{"compound": "Si–N bond-breaking step in wet etching of silicon nitride by aqueous HF in the presence of H3O⁺ (SiH-NH at one corner of a Si4(NH)6 cage cluster, H at the others)", "system": "associative mechanism, 3 additional explicit waters, preformed etchant complex at 1 mol/L", "method": "PBE0-D3(BJ)/SMD//B3LYP-D4", "remark": "this method missed its lab check", "Gibbs free energy of association of the separated reactants into the reactant complex at 25 °C [kJ/mol]": -27.0, "relative Gibbs energy of the intermediate adduct (25 °C, separated reactants taken as zero) [kJ/mol]": -88.1, "relative Gibbs energy of the post-reaction complex (25 °C, separated reactants as zero) [kJ/mol]": -155.3}
{"compound": "the aqueous cleavage of the Si-O bond of Si(OH)3-OH by HF2⁻ with NH4⁺", "system": "3 further explicit waters, etchant at 1 mol/L, its parts already together, associative path", "method": "ωB97M-V/C-PCM//B3LYP-D4", "remark": "this method missed its lab check", "Gibbs free energy of association of the separated reactants into the reactant complex at 25 °C [kJ/mol]": 11.6, "G_rel of the Si–F bond-forming, H-transfer transition state TS1 (25 °C, zero at separated reactants) [kJ/mol]": 48.8, "free-energy difference at 25 °C (first intermediate, an adduct, minus separated reactants) [kJ/mol]": 41.5, "Gibbs energy ΔG of the 2nd intermediate (addition complex) relative to the infinitely separated reactants at 25 °C [kJ/mol]": 26.2, "Gibbs free energy of TS3 (Si-O bond cleavage) relative to the separated reactants at 25 °C [kJ/mol]": 32.9, "relative Gibbs energy of the post-reaction complex (25 °C, separated reactants as zero) [kJ/mol]": -1.8}
{"compound": "hydrolysis of Sn(OH)3–OSn(OH)3 (a cluster mimicking SnO2) at the Sn–O bond promoted by NH3(aq)", "system": "3 additional explicit water molecules, 1 M etchant, hydrolysis", "method": "ωB97M-V/SMD//B3LYP-D4", "remark": "this method missed its lab check; includes the metal's uptake of water; the metal may hold too few waters; forms with a further bridge, which can be much lower, were left out", "Gibbs free energy of association of the separated reactants into the reactant complex at 25 °C [kJ/mol]": -99.9, "ΔG(separated reactants → TS) at 25 °C for Sn–O rupture [kJ/mol]": -58.7, "relative Gibbs energy of the post-reaction complex (25 °C, separated reactants as zero) [kJ/mol]": -61.6}
{"compound": "aqueous cleavage of the In-O bond of In(OH)2(H2O)-OZn(OH)(H2O)2 (a cluster model of an oxide of In, Ga, Zn or Sn, such as IGZO or ITO) by water", "system": "neat H₂O, hydrolytic route, 3 added explicit H₂O", "method": "ωB97M-V/SMD//B3LYP-D4", "remark": "this method missed its lab check; includes the metal's uptake of water; the metal may hold too few waters; forms with a further bridge, which can be much lower, were left out", "Gibbs free energy of association of the separated reactants into the reactant complex at 25 °C [kJ/mol]": -11.5, "ΔG(separated reactants → TS) at 25 °C for In–O rupture [kJ/mol]": 29.9, "relative Gibbs energy of the post-reaction complex (25 °C, separated reactants as zero) [kJ/mol]": 12.2}
{"compound": "the aqueous cleavage of the Si-O bond of Si(OSiH3)(OH)2-OSiH3 (a cluster model of SiO2) by acetic acid", "system": "3 further explicit waters, etchant at 1 mol/L, associative path", "method": "PBE0-D3(BJ)/SMD//B3LYP-D4", "remark": "this method missed its lab check", "Gibbs free energy of association of the separated reactants into the reactant complex at 25 °C [kJ/mol]": 13.8, "free energy of the Si–O bond-forming transition state TS1 relative to the isolated reactants at 25 °C [kJ/mol]": 72.7, "free-energy difference at 25 °C (first intermediate, an adduct, minus separated reactants) [kJ/mol]": 69.0, "Gibbs energy ΔG of the 2nd intermediate (addition complex) relative to the infinitely separated reactants at 25 °C [kJ/mol]": 72.8, "Gibbs free energy of TS3 (Si-O bond cleavage) relative to the separated reactants at 25 °C [kJ/mol]": 81.5, "relative Gibbs energy of the post-reaction complex (25 °C, separated reactants as zero) [kJ/mol]": 46.5}
{"compound": "the aqueous cleavage of the Si-O bond of Si(OH)2-O in the ring Si(OH)2O(Si(OH)2O)2 (a cluster model of strained SiO2) by water", "system": "3 further explicit waters, in pure water, associative path", "method": "r²SCAN-D4/SMD//B3LYP-D4", "remark": "this method missed its lab check", "Gibbs free energy of association of the separated reactants into the reactant complex at 25 °C [kJ/mol]": -10.0, "relative Gibbs energy of the intermediate adduct (25 °C, separated reactants taken as zero) [kJ/mol]": 60.2, "Gibbs free energy of TS2 (Si–O bond cleavage with H transfer) relative to the separated reactants at 25 °C [kJ/mol]": 68.7, "relative Gibbs energy of the post-reaction complex (25 °C, separated reactants as zero) [kJ/mol]": -2.4}
{"compound": "aqueous cleavage of the Si-O bond of Si(OSi(OH)3)(OH)2-OSi(OH)3 (a cluster model of SiO2) by H3PO4", "system": "plus 3 explicit H2O, etchant conc. 1 M, proceeding associatively", "method": "LC-ωPBE-D3(BJ)/SMD//B3LYP-D4", "remark": "this method missed its lab check", "Gibbs free energy of association of the separated reactants into the reactant complex at 25 °C [kJ/mol]": 10.7, "free energy of the Si–O bond-forming transition state TS1 relative to the isolated reactants at 25 °C [kJ/mol]": 60.5, "relative Gibbs energy of the intermediate adduct (25 °C, separated reactants taken as zero) [kJ/mol]": 51.1, "Gibbs free energy of TS2 (Si–O bond cleavage with H transfer) relative to the separated reactants at 25 °C [kJ/mol]": 60.4, "relative Gibbs energy of the post-reaction complex (25 °C, separated reactants as zero) [kJ/mol]": 20.9}
{"compound": "Si–O bond cleavage in Si(OSiH3)3-OH (a cluster model of SiO2) by HF together with H3O⁺ in aqueous solution", "system": "associative mechanism, 3 additional explicit waters, preformed etchant complex at 1 mol/L", "method": "r²SCAN-D4/SMD//B3LYP-D4", "remark": "this method missed its lab check", "Gibbs free energy of association of the separated reactants into the reactant complex at 25 °C [kJ/mol]": 23.8, "Gibbs free energy of the first transition state (Si-F bond formation and 2 H transfers) relative to the separated reactants at 25 °C [kJ/mol]": 67.5, "free-energy difference at 25 °C (first intermediate, an adduct, minus separated reactants) [kJ/mol]": 48.3, "Gibbs energy ΔG of the 2nd intermediate (addition complex) relative to the infinitely separated reactants at 25 °C [kJ/mol]": 37.0, "Gibbs free energy of TS3 (Si-O bond cleavage) relative to the separated reactants at 25 °C [kJ/mol]": 46.7, "relative Gibbs energy of the post-reaction complex (25 °C, separated reactants as zero) [kJ/mol]": 9.4}
{"compound": "the aqueous cleavage of the Al-O bond of Al(OH)F(H2O)-OAl(OH)2(H2O) (a cluster model of Al2O3) by H3PO4", "system": "3 further explicit waters, etchant at 1 mol/L, a path on which the metal first binds the new group", "method": "LC-ωPBE-D3(BJ)/SMD//B3LYP-D4", "remark": "this method missed its lab check; includes the metal's uptake of water; the metal may hold too few waters; forms with a further bridge, which can be much lower, were left out", "Gibbs free energy of association of the separated reactants into the reactant complex at 25 °C [kJ/mol]": -19.5, "free energy of the Al–O bond-forming transition state TS1 relative to the isolated reactants at 25 °C [kJ/mol]": 0.4, "Gibbs energy with respect to the infinitely separated reactants of the intermediate with the bond intact and a new group other than water coordinated to the metal at 25 °C [kJ/mol]": -63.5, "Gibbs free energy of TS2 (Al–O bond cleavage with H transfer) relative to the separated reactants at 25 °C [kJ/mol]": -18.5, "relative Gibbs energy of the post-reaction complex (25 °C, separated reactants as zero) [kJ/mol]": -34.0}
{"compound": "Ga-Sb bond oxidation in an aqueous medium with Br2 as the oxidizing agent (GaSb represented by a GaCl2(H2O)-SbH2 cluster)", "system": "reactants plus 3 explicit H2O, etchant conc. 1 M, multistep oxidative route", "method": "ωB97M-V/SMD//B3LYP-D4", "remark": "this method missed its lab check; includes the metal's uptake of water; the metal may hold too few waters", "Gibbs free energy of association of the separated reactants into the reactant complex at 25 °C [kJ/mol]": 25.3, "Gibbs energy of the first intermediate relative to the separated reactants (with the bond whole and no new group other than water on the metal after the oxidant has split, 25 °C) [kJ/mol]": -144.4, "Gibbs energy of the second intermediate relative to the separated reactants (with the bond whole and no new group other than water on the metal after the oxidant has split, 25 °C) [kJ/mol]": -178.5, "Gibbs free energy of TS3 (Ga-Sb bond cleavage) relative to the separated reactants at 25 °C [kJ/mol]": -175.3, "relative Gibbs energy of the post-reaction complex (25 °C, separated reactants as zero) [kJ/mol]": -245.7}
{"compound": "cleavage of the Si–N bond of the silicon nitride cluster model Si(NH2)3-NH2 by HF in aqueous solution", "system": "plus 3 explicit H2O, etchant conc. 1 M, proceeding associatively", "method": "r²SCAN-D4/SMD//B3LYP-D4", "remark": "this method missed its lab check", "Gibbs free energy of association of the separated reactants into the reactant complex at 25 °C [kJ/mol]": -9.1, "free energy of the Si–F bond-forming transition state TS1 relative to the isolated reactants at 25 °C [kJ/mol]": 3.0, "relative Gibbs energy of the intermediate adduct (25 °C, separated reactants taken as zero) [kJ/mol]": -55.0, "Gibbs energy of the Si–N cleavage transition state (TS2) at 25 °C measured from the reactants at infinite separation [kJ/mol]": -34.2, "relative Gibbs energy of the post-reaction complex (25 °C, separated reactants as zero) [kJ/mol]": -105.3}
{"compound": "aqueous cleavage of the Si-C bond of Si(OH)3-CH2Cl (a cluster model of a low-k film, as made or after a plasma) by F⁻", "system": "plus 3 explicit H2O, etchant conc. 1 M, proceeding associatively", "method": "ωB97M-V/SMD//B3LYP-D4", "remark": "this method missed its lab check", "Gibbs free energy of association of the separated reactants into the reactant complex at 25 °C [kJ/mol]": 9.6, "free energy of the Si–F bond-forming transition state TS1 relative to the isolated reactants at 25 °C [kJ/mol]": 39.8, "relative Gibbs energy of the intermediate adduct (25 °C, separated reactants taken as zero) [kJ/mol]": 33.1, "G(TS2) − ΣG(isolated reactants) for Si–C bond breaking with H transfer at 25 °C [kJ/mol]": 124.6, "relative Gibbs energy of the post-reaction complex (25 °C, separated reactants as zero) [kJ/mol]": -70.5}
{"compound": "aqueous cleavage of the Si-O bond of Si(CH3)(OCH3)(CH2OC(O)(C(CH3)(=CH2)))-OCH3 by OH⁻", "system": "plus 3 explicit H2O, etchant conc. 1 M, proceeding associatively", "method": "ωB97M-V/SMD//B3LYP-D4", "remark": "this method missed its lab check", "Gibbs free energy of association of the separated reactants into the reactant complex at 25 °C [kJ/mol]": 30.3, "free energy of the Si–O bond-forming transition state TS1 relative to the isolated reactants at 25 °C [kJ/mol]": 54.9, "relative Gibbs energy of the intermediate adduct (25 °C, separated reactants taken as zero) [kJ/mol]": 22.5, "Gibbs energy of the Si–O cleavage transition state (TS2) at 25 °C measured from the reactants at infinite separation [kJ/mol]": 44.9, "relative Gibbs energy of the post-reaction complex (25 °C, separated reactants as zero) [kJ/mol]": -14.7}
{"compound": "SiO2 etching in water (cluster SiF3-OSi(OH)3, Si-O bond broken by 2 HF)", "system": "associative mechanism, 3 additional explicit waters, preformed etchant complex at 1 mol/L", "method": "ωB97M-V/C-PCM//B3LYP-D4", "remark": "this method missed its lab check", "Gibbs free energy of association of the separated reactants into the reactant complex at 25 °C [kJ/mol]": 23.4, "G_rel of the Si–F bond-forming, H-transfer transition state TS1 (25 °C, zero at separated reactants) [kJ/mol]": 52.7, "free-energy difference at 25 °C (first intermediate, an adduct, minus separated reactants) [kJ/mol]": 11.8, "Gibbs free energy of TS2 (Si–F bond formation with H transfer) relative to the separated reactants at 25 °C [kJ/mol]": 43.6, "Gibbs energy ΔG of the 2nd intermediate (addition complex) relative to the infinitely separated reactants at 25 °C [kJ/mol]": 26.3, "relative Gibbs energy of the third transition state (hydrogen transfer, 25 °C, separated reactants = 0) [kJ/mol]": 27.7}
{"compound": "aqueous cleavage of the Si-O bond of Si(CH3)3-OSi(OH)3 (a cluster model of a silylated oxide or low-k film) by OH⁻ with N(CH3)4⁺", "system": "associative mechanism, 3 additional explicit waters, preformed etchant complex at 1 mol/L", "method": "ωB97M-V/SMD//B3LYP-D4", "remark": "this method missed its lab check", "Gibbs free energy of association of the separated reactants into the reactant complex at 25 °C [kJ/mol]": -18.6, "free energy of the Si–O bond-forming transition state TS1 relative to the isolated reactants at 25 °C [kJ/mol]": 65.5, "relative Gibbs energy of the intermediate adduct (25 °C, separated reactants taken as zero) [kJ/mol]": 48.5, "Gibbs energy of the Si–O cleavage transition state (TS2) at 25 °C measured from the reactants at infinite separation [kJ/mol]": 49.5, "relative Gibbs energy of the post-reaction complex (25 °C, separated reactants as zero) [kJ/mol]": -7.3}
{"compound": "aqueous cleavage of the Si-O bond of Si(CH3)2(OSi(CH3)3)-OSi(CH3)3 by OH⁻", "system": "plus 3 explicit H2O, etchant conc. 1 M, proceeding associatively", "method": "PBE0-D3(BJ)/SMD//B3LYP-D4", "remark": "this method missed its lab check", "Gibbs free energy of association of the separated reactants into the reactant complex at 25 °C [kJ/mol]": 30.5, "relative Gibbs energy of the intermediate adduct (25 °C, separated reactants taken as zero) [kJ/mol]": 93.3, "Gibbs energy of the Si–O cleavage transition state (TS2) at 25 °C measured from the reactants at infinite separation [kJ/mol]": 99.7, "relative Gibbs energy of the post-reaction complex (25 °C, separated reactants as zero) [kJ/mol]": 12.2}